Simulation summary

[PBEsol] Ta2WMo2 in #12, +1.5% (001) biaxial strain: volume = 16.4 Å3/atom